Calculated properties

## Cu2FeGaTe4 (space group I-42m)
r²SCAN+rVV10 results
average volume per atom: 26.5 Å3/atom

## CrMn2S6Sb (space group I2_12_12_1)
r²SCAN+rVV10 results
remark: the magnetic order is undecided
maximum atomic magnetic moment μ_max: 4.03 μB
saturation magnetisation μ_0M_s: 0.17 T
absolute spin polarisation at the Fermi level: 100 %
ferromagnetic stabilization energy relative to the lowest competing magnetic order: -3 meV per magnetic atom

## (100) Fe4Ir surface (space group I4/m)
DFT (r2SCAN) results
work function φ: 4.23 eV

## O3VY (space group P6_3mc)
r²SCAN+U results
remark: the magnetic order is undecided
magnetic moment: 0.00 Bohr magnetons per atom

## Ga2Ge3In (space group Imm2)
DFT (r2SCAN) results
ΔHf: 0.10 eV/atom

## PtAu2O5 (space group Cmmm)
DFT (r2SCAN) results
average volume per atom: 13.9 Å3/atom

## Cu5S4Se (space group P-3m1)
r²SCAN+rVV10 results
D_calc: 5.07 g/cm3
E_hull (compound itself excluded from the hull): 9 meV/atom
cohesion energy: 3.83 eV/atom
total density of states (TDOS) at EF: 0.55 per eV per atom

## (312) SiTi2 surface (space group I4/mcm)
DFT (r2SCAN) results
surface energy σ: 2.35 J/m2

## N8Sc3Ti5 (space group R-3m)
r²SCAN+DMFT at 600 K with a fixed double counting results
magnetic-ion PDOS normalized to the total DOS at the poorer DMFT gap edge (0 when the gap is absent or determined by a wide band): 0.00 %

## AlCdCuS3 (space group Cm)
hybrid DFT (HSE06) results
theoretical Eg (direct): 1.93 eV
theoretical band gap in the presence of spin-orbit coupling: 1.93 eV

## IrNi2O5 (space group P2_1/c)
r²SCAN+U results
average volume per atom: 9.8 Å3/atom

## MgSO3·5H2O (space group P1)
r²SCAN+rVV10 results
average volume per atom: 8.1 Å3/atom